DFT results

When Pd6SbTe2 (I4mm) ((001)-plane biaxial strain: +1%) is calculated with PBEsol+DMFT, the largest lasting moment of a d shell in the paramagnet is 0.024 μB, the largest instantaneous moment of a d shell is 0.722 μB and the mass enhancement of the quasiparticles is 1.039.
When GdAgOTe (P4/nmm) is calculated with rMS-RPBEl, the net magnetic moment is 1.75 μB/atom.
When Na2GaH5 (P4/mmm) (with the lattice vectors of Na2AlH5) is calculated with r2SCAN0, the calculated band gap is 2.34 eV.
When Sr2ScTaO6 (P4/mmm) is calculated with SevenNet-0 (machine-learned potential), the shear modulus (Hill average) is 82.38 GPa, the Young's modulus (Hill average) is 208.8 GPa, the elastic constant C11 is 312.4 GPa, the elastic constant C12 is 78.14 GPa, the elastic constant C13 is 74.68 GPa and the elastic constant C33 is 269.1 GPa.
We ran PET-MAD-S 1.6 (machine-learned potential) on CuZr (Pm-3m) and found that its volume is 17.2 Å³/atom.
We ran r2SCAN on Ni3GeSi2 (Pmm2) and found that its volume is 11.9 Å³/atom.
We ran HSE06 on GeSbF5 (P1) and found that its calculated smallest direct gap is 5.608 eV.
We ran MGGAC on Rb2GeClBr5 (I4mm) ((001)-plane biaxial strain: +2.4%) (remark: doubtful) and found that its hole mass (harmonic mean over directions) is 1.521 m_e.
When CdPt2Al (P4/mmm) is calculated with r2SCAN, the density is 14.00 g/cm³, the mean distance to the nearest neighbour is 2.673 Å, the lattice constant a is 2.913 Å, the lattice constant c is 7.406 Å and the mean distance from the Cd site to its 12 nearest neighbours is 2.945 Å.
We ran LDA on Sb4S3 (R-3m) ((0001)-plane biaxial strain: +2%) and found that its calculated band gap is 0.00 eV.
When Ti3TaRu3Co (P4mm) is calculated with MACE-MPA-0 (machine-learned potential), the lowest optical phonon at the zone centre (negative if imaginary) is 59.76 cm⁻¹.
We ran LDA on C6H8N8O8 (C2/m) (under 1.5 GPa pressure) and found that its mean electron effective mass is 1.47 m_e.